Calculated properties

At the DFT-PBEsol level, a neutral cobalt-on-yttrium antisite defect (CoY) in Y-Mn-Co compound YMnCo4 (F-43m, cubic) (24-atom cell) shows a density of states within about 0.4 eV of the Fermi energy of 1.165 states/eV per atom, a spin polarization near the Fermi level of -53.59 % and a largest local magnetic moment (spin contribution) of 3.557 Bohr magnetons.

According to PBEsol+SOC, the Fe-Ir compound Fe3Ir (Pmmn, orthorhombic) has a density of states within about 0.2 eV of the Fermi energy of 1.273 states/eV per atom and a largest local magnetic moment (spin contribution) of 0.002 Bohr magnetons.

According to DFT-r2SCAN, a neutral selenium interstitial (Se_i) in Y6GeP2Se3 (P-1, triclinic) (36-atom cell) has a density of states within about 0.4 eV of the Fermi energy of 0.280 states/eV per atom.

According to DFT-PBEsol, a neutral iron-on-germanium antisite defect (FeGe) in iron germanide (Fe3Ge) (Pm-3n, cubic) (32-atom cell) has a density of states within about 0.4 eV of the Fermi energy of 0.785 states/eV per atom, a spin polarization near the Fermi level of -10.04 %, a net spin magnetization integrated over the cell of 55.05 Bohr magnetons and a largest local magnetic moment (spin contribution) of 2.291 Bohr magnetons.